Relaxed structures from a DFT study of Se on P's site at the P core of the 90° Shockley partial in InP (F-43m)

They can include metastable forms and reference structures, such as a clean host or a free molecule. Learned potentials proposed many of the starting structures, and made any amorphous part.

The defect in the dipole's cell (In288P287Se, charge -1), relaxed in r2SCAN:
576
Lattice="20.4103 -20.5032 0.021 22.9027 20.5032 -0.0398 0 0 16.707" pbc="T T T"
P 11.409 -10.687 0.015
P 25.868 -10.651 0.005
In 21.088 -9.824 0.008
In 28.271 -9.816 0.001
P 21.127 -7.268 0.013
P 28.287 -7.268 0.015
In 8.95 -6.37 0.011
In 23.535 -6.402 0.013
In 30.684 -6.44 0.025
P 30.714 -3.884 0.021
P 8.851 -3.814 0.012
P 16.475 -3.849 -0.001
P 23.662 -3.85 0.021
In 18.922 -2.993 0.008
In 26.064 -2.966 0.008
P 19.343 -0.46 0.003
In 8.184 0.408 0.034
In 21.748 0.435 -0.008
P 29.306 2.947 0.028
P 22.067 2.983 0.006
P 36.88 2.958 -0.019
P 14.997 3.105 -0.01
In 17.375 3.893 0.005
In 24.49 3.852 0.006
P 31.872 6.3 0.017
P 17.442 6.437 0.009
P 24.598 6.413 0.002
In 34.285 7.226 -0.021
In 19.833 7.276 0
In 27.018 7.263 0.005
P 12.644 9.796 -0.013
P 19.844 9.827 -0.003
P 27.051 9.826 -0.008
In 15.04 10.625 0.026
In 22.239 10.69 -0.014
In 29.472 10.677 -0.004
P 22.187 13.248 -0.029
P 29.441 13.242 -0.024
In 17.395 14.015 -0.02
In 24.591 14.104 -0.032
P 3.543 -0.44 0.059
P 26.374 -0.428 0.052
In 31.79 3.693 0.085
P 15.007 13.174 0.065
In 33.128 -3.244 0.203
In 14.534 0.593 0.204
Se 33.924 -0.573 0.843
In 12.047 0.597 1.47
P 36.09 -0.63 1.772
P 12.748 -3.723 1.931
In 12.669 -6.302 2.029
P 29.939 -0.477 2.043
In 40.896 0.458 2.024
P 11.419 3.041 2.02
In 6.755 3.9 2.033
In 9.065 7.287 2.036
P 20.856 16.636 2.038
In 23.241 17.509 2.037
P 22.876 20.057 2.039
P 17.632 -17.502 2.076
In 20.042 -16.642 2.087
P 19.915 -14.09 2.09
P 27.082 -14.057 2.071
In 15.022 -13.271 2.091
In 22.322 -13.236 2.093
P 15.03 -10.692 2.09
P 22.286 -10.681 2.094
P 29.448 -10.675 2.085
In 31.86 -9.895 2.093
In 10.21 -9.77 2.106
In 17.458 -9.828 2.096
In 24.686 -9.815 2.098
P 31.844 -7.358 2.096
P 17.507 -7.263 2.105
P 24.717 -7.263 2.1
P 10.229 -7.183 2.097
In 19.935 -6.41 2.104
In 27.118 -6.41 2.101
P 20.075 -3.852 2.117
P 27.21 -3.857 2.098
P 5.227 -3.816 2.096
In 36.534 -3.16 2.073
In 22.498 -2.975 2.109
In 29.608 -3.023 2.121
In 7.649 -2.914 2.137
In 15.274 -2.933 2.066
P 15.891 -0.446 2.124
P 22.826 -0.428 2.128
In 4.79 0.434 2.126
In 18.264 0.417 2.119
In 25.232 0.467 2.113
P 4.391 2.979 2.067
P 18.503 2.973 2.093
P 25.674 3.003 2.11
In 35.539 3.716 2.068
In 20.896 3.845 2.099
In 28.134 3.842 2.114
In 13.782 3.941 2.055
P 35.497 6.313 2.06
P 21.005 6.404 2.091
P 28.225 6.409 2.103
P 13.837 6.475 2.087
In 30.669 7.22 2.104
In 16.245 7.255 2.095
In 23.405 7.276 2.09
P 16.248 9.8 2.105
P 23.438 9.837 2.078
P 30.704 9.808 2.082
In 18.639 10.652 2.087
In 25.847 10.698 2.077
P 18.595 13.205 2.076
P 25.814 13.26 2.062
In 20.979 14.079 2.063
In 28.231 14.126 2.066
In 34.228 -6.54 2.2
P 33.016 2.868 2.228
P 7.242 -0.375 2.253
P 34.172 -3.986 2.354
In 32.2 0.468 2.698
P 12.311 -0.42 3.859
P 39.621 -0.438 4.033
In 37.165 0.454 3.987
In 11.642 -2.886 4.091
In 1.156 0.438 4.146
In 28.796 0.409 4.115
P 14.917 2.97 4.129
P 36.863 2.985 4.132
P 7.871 3.107 4.144
In 10.262 3.942 4.119
In 39.301 3.851 4.118
P 10.254 6.484 4.127
P 29.51 13.313 4.148
In 24.583 14.091 4.149
P 24.451 16.647 4.13
In 19.657 17.52 4.111
P 21.232 -17.516 4.174
In 23.632 -16.656 4.181
P 16.279 -14.096 4.172
P 23.508 -14.103 4.181
In 18.701 -13.242 4.176
In 25.903 -13.246 4.178
P 11.416 -10.681 4.188
P 18.677 -10.684 4.179
P 25.854 -10.696 4.183
In 28.251 -9.867 4.179
In 13.829 -9.77 4.17
In 21.091 -9.828 4.182
P 21.137 -7.271 4.186
P 28.245 -7.328 4.189
P 13.855 -7.186 4.152
In 30.659 -6.595 4.194
In 16.305 -6.369 4.19
In 23.544 -6.4 4.187
In 9.03 -6.238 4.188
P 30.623 -4.074 4.184
P 37.725 -3.917 4.172
P 16.417 -3.807 4.202
P 23.675 -3.846 4.191
P 9.065 -3.632 4.196
In 3.95 -2.99 4.176
In 18.884 -2.972 4.201
In 26.081 -2.981 4.188
P 3.554 -0.447 4.172
P 26.4 -0.432 4.189
In 14.707 0.397 4.203
In 21.715 0.443 4.242
P 29.34 2.942 4.213
P 22.067 2.99 4.195
In 17.309 3.819 4.173
In 24.483 3.872 4.192
P 17.41 6.377 4.18
P 24.605 6.434 4.183
P 31.871 6.354 4.225
In 19.804 7.24 4.178
In 34.302 7.235 4.155
In 12.652 7.288 4.176
In 27.024 7.296 4.182
P 12.64 9.827 4.18
P 19.833 9.796 4.17
P 27.075 9.863 4.167
In 15.051 10.606 4.198
In 22.226 10.671 4.168
In 29.501 10.73 4.16
P 15.036 13.146 4.234
P 22.183 13.23 4.151
In 17.405 14.03 4.17
P 19.302 -0.437 4.271
In 31.832 3.777 4.315
In 32.912 -3.133 4.44
In 8.361 0.59 4.383
P 32.229 -0.65 5.12
In 10.843 0.59 5.659
P 30.179 -0.624 6.017
P 36.178 -0.502 6.075
In 40.849 0.437 6.136
P 17.608 -17.515 6.249
In 36.522 -3.052 6.233
P 11.426 3.039 6.183
In 13.817 3.857 6.232
P 13.83 6.414 6.248
P 35.559 6.412 6.243
In 9.065 7.282 6.229
P 18.606 13.186 6.245
P 25.805 13.246 6.239
In 20.981 14.088 6.235
In 28.22 14.103 6.233
P 20.855 16.648 6.201
In 23.239 17.523 6.213
P 22.874 20.074 6.186
In 20.025 -16.657 6.261
P 19.905 -14.1 6.267
P 27.081 -14.062 6.281
In 15.073 -13.218 6.263
In 22.314 -13.246 6.271
P 15.053 -10.652 6.254
P 22.279 -10.688 6.273
P 29.449 -10.676 6.271
In 31.854 -9.876 6.297
In 10.214 -9.766 6.275
In 17.481 -9.811 6.267
In 24.679 -9.822 6.269
P 17.529 -7.254 6.263
P 24.709 -7.27 6.278
P 31.844 -7.337 6.307
P 10.229 -7.179 6.275
In 34.241 -6.545 6.335
In 19.955 -6.402 6.274
In 27.114 -6.438 6.283
In 12.668 -6.301 6.265
P 27.19 -3.887 6.287
P 5.207 -3.846 6.257
P 20.102 -3.849 6.274
P 12.735 -3.718 6.274
In 29.588 -3.12 6.269
In 22.528 -2.975 6.287
In 7.616 -2.922 6.263
In 15.24 -2.915 6.314
P 6.996 -0.434 6.316
P 22.925 -0.435 6.296
In 4.631 0.428 6.296
In 18.089 0.431 6.346
In 25.331 0.464 6.303
P 4.381 2.985 6.258
P 18.473 2.974 6.274
P 25.677 3.01 6.281
In 20.879 3.841 6.278
In 6.755 3.891 6.261
In 28.121 3.855 6.273
In 35.641 3.852 6.262
P 20.994 6.402 6.272
P 28.225 6.419 6.27
In 16.231 7.229 6.267
In 23.398 7.271 6.27
In 30.653 7.274 6.289
P 16.249 9.774 6.277
P 23.432 9.831 6.259
P 30.697 9.847 6.258
In 18.639 10.636 6.258
In 25.843 10.686 6.256
P 34.21 -4.003 6.405
P 15.632 -0.377 6.435
P 33.226 2.945 6.388
In 33.893 0.469 6.708
P 10.571 -0.436 8.034
In 37.382 0.399 8.133
P 13.894 -7.228 8.329
P 37.727 -3.944 8.296
In 11.268 -2.904 8.264
P 39.77 -0.455 8.258
P 26.62 -0.426 8.304
In 29.103 0.43 8.293
P 36.886 2.933 8.322
P 7.928 2.983 8.327
P 29.386 2.979 8.329
P 14.994 3.107 8.346
In 10.288 3.896 8.283
In 39.294 3.854 8.31
P 10.249 6.443 8.31
In 12.65 7.252 8.336
In 34.304 7.257 8.335
P 27.052 9.826 8.349
In 22.236 10.694 8.346
P 29.44 13.247 8.332
P 22.187 13.252 8.33
In 17.401 14.012 8.325
In 24.591 14.106 8.327
P 24.462 16.663 8.306
In 19.662 17.492 8.293
P 21.219 -17.519 8.353
In 23.616 -16.653 8.361
P 16.284 -14.089 8.354
P 23.511 -14.094 8.36
In 18.703 -13.234 8.358
In 25.895 -13.194 8.353
P 11.417 -10.663 8.368
P 18.678 -10.674 8.36
P 25.874 -10.646 8.359
In 13.843 -9.797 8.35
In 21.094 -9.818 8.363
In 28.277 -9.807 8.357
P 21.142 -7.259 8.367
P 28.306 -7.255 8.372
In 8.95 -6.367 8.367
In 16.336 -6.394 8.357
In 23.553 -6.391 8.371
In 30.709 -6.424 8.391
P 30.784 -3.862 8.387
P 8.85 -3.812 8.368
P 16.484 -3.841 8.356
P 23.703 -3.833 8.375
In 3.971 -2.978 8.354
In 18.931 -2.985 8.371
In 26.118 -2.959 8.386
P 19.358 -0.452 8.369
P 3.542 -0.44 8.417
In 1.121 0.43 8.351
In 8.183 0.407 8.39
In 21.768 0.438 8.376
P 22.068 2.989 8.366
In 31.86 3.798 8.42
In 17.37 3.9 8.365
In 24.489 3.861 8.374
P 17.437 6.442 8.364
P 24.597 6.42 8.361
P 31.879 6.376 8.365
In 19.828 7.281 8.36
In 27.02 7.262 8.367
P 12.642 9.793 8.352
P 19.841 9.832 8.356
In 15.049 10.591 8.363
In 29.47 10.684 8.354
P 15.027 13.129 8.387
In 33.201 -3.118 8.56
In 14.527 0.597 8.564
P 34.006 -0.655 9.055
In 12.042 0.598 9.828
P 36.024 -0.655 10.029
P 12.75 -3.719 10.285
P 17.624 -17.506 10.43
In 20.034 -16.644 10.442
P 19.915 -14.09 10.444
P 27.08 -14.056 10.426
In 15.033 -13.26 10.443
In 22.322 -13.233 10.447
P 15.041 -10.681 10.443
P 22.292 -10.677 10.448
P 29.442 -10.675 10.442
In 12.671 -6.297 10.384
In 36.549 -3.162 10.394
In 15.276 -2.929 10.42
P 30.087 -0.446 10.432
In 25.428 0.435 10.43
In 40.86 0.449 10.375
P 4.39 2.979 10.424
P 11.416 3.042 10.376
P 18.502 2.981 10.449
P 25.714 2.991 10.444
In 35.541 3.732 10.401
In 6.753 3.901 10.388
In 13.779 3.942 10.411
P 35.516 6.329 10.407
P 21.003 6.411 10.448
P 28.244 6.383 10.443
P 13.836 6.475 10.444
In 9.061 7.288 10.392
P 23.437 9.839 10.436
P 30.706 9.821 10.439
In 18.633 10.659 10.444
In 25.848 10.697 10.435
P 18.587 13.212 10.432
P 25.813 13.259 10.419
In 20.972 14.085 10.419
In 28.23 14.125 10.425
P 20.845 16.641 10.393
In 23.23 17.512 10.392
P 22.852 20.058 10.391
In 31.848 -9.884 10.455
In 10.213 -9.763 10.463
In 17.468 -9.82 10.45
In 24.692 -9.806 10.452
P 17.521 -7.254 10.459
P 24.734 -7.252 10.455
P 31.831 -7.349 10.473
P 10.231 -7.176 10.452
In 34.242 -6.618 10.516
In 19.95 -6.4 10.458
In 27.134 -6.388 10.46
P 5.225 -3.817 10.455
P 20.107 -3.841 10.468
P 27.269 -3.835 10.466
In 22.537 -2.963 10.464
In 29.681 -2.986 10.501
In 7.647 -2.914 10.494
P 15.893 -0.442 10.478
P 22.964 -0.425 10.45
In 4.787 0.433 10.484
In 18.265 0.424 10.476
P 33.044 2.93 10.527
In 28.177 3.805 10.465
In 20.897 3.853 10.457
In 30.675 7.236 10.472
In 16.243 7.258 10.454
In 23.405 7.278 10.45
P 16.244 9.801 10.464
P 34.24 -4.106 10.612
P 7.239 -0.375 10.609
In 32.511 0.428 10.77
P 12.31 -0.421 12.215
In 37.082 0.401 12.302
In 11.641 -2.886 12.445
P 39.576 -0.439 12.385
P 21.229 -17.516 12.528
In 23.629 -16.654 12.535
P 16.273 -14.11 12.525
P 23.509 -14.1 12.535
In 18.694 -13.248 12.53
In 25.903 -13.237 12.532
P 11.421 -10.68 12.541
P 18.679 -10.687 12.533
P 25.86 -10.686 12.538
In 13.833 -9.767 12.522
In 21.094 -9.827 12.536
In 28.256 -9.843 12.535
P 21.148 -7.269 12.539
P 28.257 -7.303 12.548
P 13.859 -7.183 12.505
In 16.31 -6.365 12.541
In 23.555 -6.391 12.542
In 9.03 -6.24 12.544
P 37.707 -3.905 12.527
P 23.71 -3.838 12.544
In 3.941 -2.989 12.531
In 18.895 -2.968 12.544
P 3.541 -0.446 12.525
P 26.539 -0.427 12.543
In 1.138 0.436 12.498
In 21.772 0.433 12.546
P 14.917 2.971 12.482
P 22.086 2.985 12.535
P 36.836 2.953 12.474
P 7.871 3.107 12.498
In 17.307 3.826 12.529
In 39.274 3.829 12.47
In 10.26 3.944 12.473
In 24.51 3.85 12.535
P 17.407 6.385 12.54
P 24.616 6.417 12.528
P 10.253 6.485 12.481
In 19.802 7.246 12.534
In 34.306 7.235 12.502
In 12.65 7.292 12.53
In 27.038 7.274 12.526
P 12.638 9.83 12.534
P 19.827 9.803 12.527
P 27.08 9.847 12.516
In 22.222 10.675 12.523
In 29.503 10.725 12.523
P 22.175 13.234 12.507
P 29.51 13.309 12.506
In 17.389 14.043 12.523
In 24.577 14.093 12.504
P 24.441 16.648 12.485
In 19.64 17.524 12.467
In 30.652 -6.491 12.559
P 30.702 -3.976 12.588
P 16.426 -3.803 12.551
P 9.065 -3.634 12.551
In 33.084 -3.116 12.64
In 26.124 -2.96 12.562
P 19.342 -0.436 12.601
In 14.706 0.399 12.555
In 29.02 0.365 12.649
P 29.368 2.944 12.569
In 31.842 3.758 12.639
P 31.884 6.347 12.574
In 15.051 10.605 12.563
P 15.028 13.141 12.596
In 8.362 0.591 12.737
P 32.532 -0.719 12.958
In 10.843 0.591 14.013
P 36.247 -0.493 14.522
In 40.817 0.431 14.485
P 11.427 3.04 14.536
P 22.852 20.075 14.538
P 17.596 -17.518 14.602
In 20.015 -16.66 14.612
P 19.903 -14.102 14.621
P 27.081 -14.06 14.633
In 15.067 -13.225 14.613
In 22.312 -13.245 14.623
P 15.05 -10.659 14.606
P 22.282 -10.687 14.627
P 29.449 -10.672 14.623
In 31.851 -9.859 14.643
In 10.213 -9.775 14.629
In 17.477 -9.816 14.618
In 24.681 -9.812 14.621
P 17.526 -7.258 14.614
P 24.718 -7.26 14.634
P 10.229 -7.186 14.628
In 19.952 -6.406 14.623
In 27.119 -6.397 14.635
In 12.668 -6.304 14.617
P 20.098 -3.853 14.62
P 5.205 -3.848 14.608
P 12.737 -3.72 14.626
In 36.521 -3.051 14.611
In 22.524 -2.979 14.625
In 7.615 -2.922 14.615
In 29.613 -2.888 14.627
P 22.923 -0.441 14.627
In 4.629 0.428 14.645
In 25.339 0.443 14.612
In 33.892 0.464 14.602
P 4.381 2.985 14.609
P 18.48 2.971 14.62
P 25.692 2.994 14.629
In 20.889 3.833 14.617
In 28.141 3.845 14.633
In 35.625 3.838 14.609
In 6.755 3.893 14.613
In 13.818 3.858 14.585
P 13.832 6.414 14.599
P 21 6.396 14.618
P 28.228 6.412 14.624
P 35.553 6.399 14.594
In 16.229 7.24 14.63
In 30.664 7.245 14.646
In 9.065 7.286 14.581
In 23.405 7.261 14.614
P 16.243 9.788 14.649
P 23.434 9.823 14.607
P 30.702 9.825 14.616
In 18.634 10.644 14.614
In 25.845 10.679 14.603
P 18.594 13.196 14.601
P 25.804 13.24 14.588
In 20.971 14.094 14.59
In 28.219 14.101 14.586
P 20.839 16.654 14.561
In 23.226 17.524 14.568
P 31.838 -7.322 14.651
In 34.234 -6.527 14.696
P 34.203 -3.984 14.75
P 27.244 -3.854 14.655
In 15.242 -2.916 14.661
P 6.994 -0.434 14.668
P 30.194 -0.445 14.732
In 18.105 0.427 14.674
P 33.207 2.929 14.734
P 15.644 -0.379 14.779
P 10.572 -0.438 16.386
In 11.269 -2.906 16.615
P 39.779 -0.45 16.639
In 28.805 0.394 16.613
In 37.406 0.444 16.55
In 10.29 3.898 16.635
P 21.218 -17.52 16.702
In 23.615 -16.655 16.712
P 16.28 -14.085 16.708
P 23.51 -14.097 16.712
In 18.701 -13.235 16.712
In 25.893 -13.198 16.705
P 18.672 -10.677 16.713
In 13.833 -9.811 16.701
P 13.888 -7.239 16.681
In 16.328 -6.402 16.707
P 37.713 -3.94 16.681
In 3.97 -2.978 16.703
In 1.121 0.43 16.695
P 7.93 2.984 16.678
In 39.296 3.863 16.668
P 10.252 6.445 16.661
In 12.653 7.254 16.685
P 24.462 16.661 16.653
In 19.653 17.494 16.663
